Ru(EtCp) adsorbed on Ru(10-15) precovered with 11.8 O per nm² (1.35 nm² cell) was studied in rev-vdW-DF2 (remark: this method missed its lab check on clean surfaces; the search may have missed a lower arrangement of the layer), where its formation energy w.r.t. Ru(s) + CH4(g) + H2(g) equals 5.92 eV.

Within r2SCAN meta-GGA, O_i in a-In-Ga-Zn-O (In:Ga:Zn = 2:1:2) (where the defect of charge 0 is a peroxide species, first O coordinated to Ga at 1.88 Å and In at 2.24 Å, second to In at 2.19 and 2.24 Å, EF at the bottom of the conduction band, with respect to 1/2 O2) (remark: a learned potential made the glass; not checked against measurements, and a related check on crystals missed; a single hole may be bound too weakly; one site in one model; includes a lasting rearrangement of the glass; a lower form of another sort isn't counted) is found to have an energy required to form the defect in charge state -1 of 0.42 eV.

V_O near the interfaces of a ZrO2/SiO2 bilayer on Si(001) (0.8 Å into the amorphous SiO2 from interface 3, the second interface of SiO2 with ZrO2, at a site bonded to 1 Si + 2 Zr, Fermi level at the VBM of Si, against O2 molecules) was studied in r2SCAN meta-GGA (remark: one site in one model; not checked against measurements), where its formation energy of the +1 charge state equals 6.17 eV and its formation energy of the -1 charge state equals 7.21 eV.

adsorbed SiH3SiHSiH3 on CoSi(100) (mixed Co/Si termination, 13.7 Si/nm² preadsorbed) (A = 1.17 nm²) was studied in rev-vdW-DF2 (remark: this method missed its lab check on clean surfaces), where its formation energy referenced to gas-phase SiH4 and H2 equals -1.02 eV and its adsorption energy relative to that on the clean surface (positive = destabilized) equals 2.48 eV.

SiHF2 on the Si-terminated ZrSi2(021) surface (axes c < a < b) was studied in rev-vdW-DF2 (remark: this method missed its lab check), where its ΔEf (vs. HF(g), SiH4(g), H2(g)) equals -3.37 eV.

SiH2Cl on Ni-terminated δ-Ni2Si(100) (b < a < c setting) with 5.7 Cl nm⁻² preadsorbed (A = 1.05 nm²) was studied in rev-vdW-DF2 (remark: this method missed its lab check on clean surfaces), where its ΔEf (vs. SiH4(g), HCl(g), H2(g)) equals -2.12 eV and its adsorption energy relative to that on the clean surface (positive = destabilized) equals 0.58 eV.

the Ir(CH2CHCH2)/Ir(100) adsorption system was studied in RPBE//rev-vdW-DF2 (remark: the same calculation in rev-vdW-DF2 missed its lab check), where its formation energy w.r.t. Ir(s) + CH4(g) + H2(g) equals 3.14 eV.

Cl_i in a-In-Ga-Zn-O (In:Ga:Zn = 1:1:4) (at a site where it rests at charge -1 as a chloride ion, with Cl bonded to Zn at 2.45 Å, Zn at 2.49 Å, Zn at 2.65 Å, Zn at 2.76 Å, Fermi level at the conduction band minimum, against ½Cl2) was studied in DD-PBE0 (remark: a learned potential made the glass; not checked against measurements; one site in one model; includes a lasting rearrangement of the glass), where its energy required to form the defect in charge state -1 equals -1.33 eV.

Within r2SCAN meta-GGA, a silicon vacancy (V_Si) in the vicinity of the Si(001)-Si4O5N2 interface (interface 1, 7.7 Å deep in Si, site with Si coordination number 4, μe at the VBM of Si, Si as the atomic reservoir) (remark: one site in one model; a nearby site is lower; a lower state of another sort isn't counted; not checked against measurements) is found to have a formation energy of the +1 charge state of 3.86 eV.

the F-for-O substitution in amorphous In-Zn oxide with 1 In to every 3 Zn (O site, host d(O–Zn) = 1.95, 2.00, 2.03 Å and d(O–In) = 2.05 Å, EF = E_CBM, μ = ½E(F2) and ½E(O2)) was studied in DD-PBE0 (remark: a learned potential made the glass; not checked against measurements; one site in one model; includes a lasting rearrangement of the glass), where its energy required to form the defect in charge state +1 equals -0.86 eV.

Within DD-PBE0, the N-for-O substitution in amorphous Ga-Zn oxide with 5 Ga to every 1 Zn (O site, pre-defect bonds to Ga of 1.84/1.86/2.01 Å, EF = EC, vs. ½N2 and ½O2) (remark: a learned potential made the glass; not checked against measurements, and a related check on crystals missed; one site in one model; may include the glass's own relaxation) is found to have an energy required to form the defect in charge state -1 of 2.84 eV.

SiH2Cl adsorbed on Si-terminated Mo3Si(110) precovered with 3.0 CO per nm² (1.35 nm² cell) was studied in optB88-vdW//rev-vdW-DF2 (remark: the same calculation in rev-vdW-DF2 missed its lab check on clean surfaces), where its ΔEf (vs. SiH4(g), HCl(g), H2(g)) equals -1.94 eV and its adsorption energy relative to that on the clean surface (positive = destabilized) equals -0.01 eV.

Within DD-PBE0, oxygen interstitial (O_i) in low-density amorphous InGaZnO4, density 5.53 g/cc (site whose q = 0 optimized structure is a peroxide, cation distances 1.96 Å (Zn) and 2.13 Å (In) for one O, 2.18, 2.24 and 2.33 Å (all In) for the other, n-type limit with EF at the CBM, ½O2 reservoir) (remark: a learned potential made the glass; not checked against measurements, and a related check on crystals missed; a single hole may be bound too weakly; one site in one model; includes a lasting rearrangement of the glass) is found to have an energy required to form the defect in charge state -1 of -0.43 eV.

Within HISS, a Si vacancy near the interface of SiO2 on the polar faces of 4H-SiC (model 4) (6.4 Å into the 4H-SiC from interface 2, the C face, (000-1), of 4H-SiC against SiO2, at a site bonded to 4 C, Fermi level at the VBM of 4H-SiC, against Si) (remark: one site in one model; the defect moves or rebonds away from this site; not checked against measurements) is found to have a formation energy of the +2 charge state of 4.18 eV and a formation energy of the +1 charge state of 5.59 eV.

Within r2SCAN+rVV10, H at an interstitial site near the interface between the MoS2 monolayer and its amorphous Al2O3 overlayer (0.4 Å into the monolayer MoS2 from interface 2, bonded to 1 S at charge +1, bonded to 1 S at charge -1, Fermi level at the VBM of monolayer MoS2, against H2 molecules) (remark: one site in one model; not checked against measurements) is found to have a formation energy of the +1 charge state of 0.14 eV, a formation energy of the 0 charge state of 1.48 eV and a formation energy of the -1 charge state of 3.01 eV.

N on O's site near the interface of amorphous SiO2 on amorphous InGaZnO4 (0.3 Å into the amorphous SiO2 from interface 1, at a site bonded to 1 In + 1 Si + 1 Zn, Fermi level at the VBM of amorphous InGaZnO4, against N2 molecules and O2 molecules) was studied in r2SCAN meta-GGA (remark: one site in one model; includes a wider rearrangement of the stack; not converged with the cell's size; an unsure charge correction; its depth differs with its charge; not checked against measurements), where its formation energy of the +5 charge state equals 0.43 eV.

Within HSE06+D3(BJ), interstitial H near the interface of amorphous Al2O3 on SnO(001) (0.2 Å into the SnO from interface 1, bonded to 1 O at charge +1, bonded to 1 Sn at charge -1, Fermi level at the VBM of SnO, against H2 molecules) (remark: one site in one model; not checked against measurements) is found to have a formation energy of the +1 charge state of -0.18 eV, a formation energy of the 0 charge state of 1.57 eV and a formation energy of the -1 charge state of 1.13 eV.

Within optB88-vdW//rev-vdW-DF2, Si/Ti-terminated Ti5Si3(0001) with adsorbed SiF2CH3 (remark: the same calculation in rev-vdW-DF2 missed its lab check; the program warned about an electronic state) is found to have a formation energy with CH4(g), SiH4(g), HF(g) and H2(g) as reference species of -4.24 eV.

AlHCl surface species on a NiAl(100) slab with aluminum termination was studied in RPBE//rev-vdW-DF2 (remark: the same calculation in rev-vdW-DF2 missed its lab check), where its E_form (ref. Al(s), HCl(g)) equals -2.19 eV.

Within HSE06 hybrid DFT, molecular O2 at an interstitial site in a-Ga-Zn-O (Ga:Zn atomic ratio 1:1) (adjacent to a void, where the 0 charge state is a spin-triplet O2 molecule with one O coordinated to Zn at 2.33 Å and the other to no cation, EF at the conduction band edge, with respect to gaseous O2) (remark: a learned potential made the glass; not checked against measurements, and a related check on crystals missed; without dispersion; one site in one model; includes a lasting rearrangement of the glass) is found to have an energy required to form the defect in charge state -2 of -1.43 eV.

Within r2SCAN meta-GGA, a near-interface oxygen interstitial in a-Al2O3/bixbyite-In2O3(001) (2.7 Å into the amorphous Al2O3 from interface 2, bonded to 1 Al + 1 In + 1 O at charge +2, bonded to 3 Al at charge -2, Fermi level at the VBM of bixbyite In2O3, against O2 molecules) (remark: one site in one model; not converged with the cell's size; its depth differs with its charge; not checked against measurements) is found to have a formation energy of the +2 charge state of -0.33 eV.

Al(CH3)2Cp adsorbed on Al/Ru-terminated RuAl(110) was studied in optB88-vdW//rev-vdW-DF2 (remark: the same calculation in rev-vdW-DF2 missed its lab check; an adsorbate's ring lies on the surface, and has nearly left its metal; some starts fell apart, so it may be short-lived), where its formation energy (against Al(CH3)2Cp(g)) equals -2.82 eV and its formation energy w.r.t. Al(s) + CH4(g) + H2(g) equals 4.02 eV.

Within r2SCAN meta-GGA, a Si vacancy near the interface of nitrided SiO2 on Si(110) (interface 1, 2.7 Å deep in Si, site with Si coordination number 4, μe at the VBM of Si, Si as the atomic reservoir) (remark: one site in one model; a nearby site is lower; a lower state of another sort isn't counted; includes a wider rearrangement of the stack; its rebonding leaves an atom further out short of a bond; not converged with the cell's size; not checked against measurements) is found to have a formation energy of the +2 charge state of 3.24 eV and a formation energy of the +1 charge state of 2.99 eV.

Within r2SCAN meta-GGA, oxygen vacancy (V_O) in the vicinity of the Al2O3/Si(001) interface (2.3 Å into the amorphous Al2O3 from interface 2, the lower (001) face of Si against Al2O3, at a site bonded to 3 Al, Fermi level at the VBM of Si, against O2 molecules) (remark: one site in one model; not checked against measurements) is found to have a formation energy of the 0 charge state of 6.55 eV.

Within HSE06 hybrid DFT, interstitial H near the orthorhombic Hf0.5Zr0.5O2(100)/amorphous Al2O3 interface (5.4 Å into the amorphous Al2O3 from interface 2, bonded to 1 O at charge +1, bonded to 2 Al at charge -1, Fermi level at the VBM of orthorhombic Hf0.5Zr0.5O2, against H2 molecules) (remark: one site in one model; not checked against measurements) is found to have a formation energy of the +1 charge state of -2.98 eV and a formation energy of the 0 charge state of 2.64 eV.

atomic N adsorbed on Al/Co-terminated CoAl(110) precovered with 5.5 Al(CH3) per nm² (0.91 nm² cell) was studied in optB88-vdW//rev-vdW-DF2 (remark: the same calculation in rev-vdW-DF2 missed its lab check on clean surfaces), where its formation energy referenced to gas-phase NH3 and H2 equals 0.33 eV and its adsorption energy relative to that on the clean surface (positive = destabilized) equals 0.31 eV.

near-interfacial O_i defect in a SiO2/Si3N4 stack (in a-Si3N4, 1.5 Å from interface 2, bonded to 3 Si when q = +2 and to 2 Si when q = -2, EF − E_VBM(a-Si3N4) = 0, O2 molecular reference) was studied in r2SCAN meta-GGA (remark: one site in one model; the defect moves or rebonds away from this site; its depth differs with its charge; not checked against measurements), where its formation energy of the -1 charge state equals 1.17 eV and its formation energy of the -2 charge state equals 2.39 eV.

Within HSE06 hybrid DFT, H interstitial near the Si3N4–Si(111) interface (position 0.6 Å into a-Si3N4 from interface 1, 1 N nearest neighbours at charge +1, 1 Si nearest neighbours at charge -1, EF at the top of the Si valence band, chemical potential set by H2 molecules) (remark: one site in one model; not checked against measurements) is found to have a formation energy of the -1 charge state of 1.85 eV.

SiH3SiHSiH3 adsorbed on Si-terminated PtSi(011) (axes b < a < c) precovered with 15.8 Si per nm² (1.58 nm² cell) was studied in rev-vdW-DF2 (remark: this method missed its lab check on clean surfaces; the surface itself rearranges; the layer rearranges into a lower form than its reference; the search may have missed a lower arrangement of the layer), where its formation energy referenced to gas-phase SiH4 and H2 equals -1.13 eV and its adsorption energy relative to that on the clean surface (positive = destabilized) equals 0.03 eV.

OH adsorbed on Al-terminated D023-ZrAl3(110) was studied in r2SCAN+rVV10//rev-vdW-DF2 (remark: the same calculation in rev-vdW-DF2 missed its lab check), where its formation energy referenced to gas-phase H2O and H2 equals -1.80 eV.

a Ga vacancy near the SiO2/GaN(1-100) interface (6.2 Å into the GaN from interface 2, at a site bonded to 4 N, Fermi level at the VBM of GaN, against α-Ga) was studied in r2SCAN meta-GGA (remark: one site in one model; not checked against measurements), where its formation energy of the 0 charge state equals 7.43 eV, its formation energy of the -1 charge state equals 8.40 eV, its formation energy of the -2 charge state equals 9.86 eV and its formation energy of the -3 charge state equals 11.79 eV.

Within r2SCAN+rVV10//rev-vdW-DF2, Ti(N(CH3)2)2Cl adsorbed on Al-terminated Al3Ti(110) precovered with 8.6 C per nm² (A = 1.4 nm²) (remark: the same calculation in rev-vdW-DF2 missed its lab check on clean surfaces; the surface itself rearranges; the layer rearranges into a higher form than its reference, and a lower one may exist; an adsorbed state may be short-lived; the layer has a lower arrangement that the search missed; may include a further rebuilding of the surface) is found to have a formation energy with Ti(s), CH4(g), NH3(g), HCl(g) and H2(g) as reference species of -2.33 eV and an adsorption energy relative to that on the clean surface (positive = destabilized) of -1.97 eV.